Formula  System  Theory  Remark  Nuclear quadrupole interaction constant C_Q(¹¹⁵In) [MHz]
amorphous In-Ga mixed oxide with a molar In-to-Ga ratio of 3:1  In atom (bonded to 5 O; to 6 O without the defect; 3.13 Å from the defect) at an O vacancy holding two H (charge +2; as one H on metal and a hydroxyl; the missing O was bonded to 4 In; nearest metals In at 2.2 Å, In at 2.2 Å, In at 2.2 Å, In at 2.7 Å and In at 3.8 Å)  HSE06 on r2SCAN geometries  such values missed their lab check, which had only other elements; a learned potential made the glass  -299